wurtzite gallium mononitride, vacancy-assisted diffusion of substitutional Hf on Ga sites, path: the lowest for long-range travel within one plane, charge -2; r2SCAN meta-GGA (remark: not checked against measurements); migration barrier 2.52 eV
a-Al2O3 (7.2 OH/nm²), reaction CH3O3S* + H2 → MeSO3H + H* at a full inhibitor layer of methanesulfonic acid (bound by MeSO3H + OH* → CH3SO3* + H2O; 3.6 per nm²), lateral cell area: 1.11 nm²; optB88-vdW//r2SCAN+rVV10 (remark: r2SCAN+rVV10 missed its lab check on layers' densities and losses; a lower path may exist; one patch of a glass that a learned potential made; the reference surface relaxed to a lower form; the slab has a lower form); activation barrier (from the adsorbed state) 2.15 eV; transition-state energy (relative to the separated reactants) 2.05 eV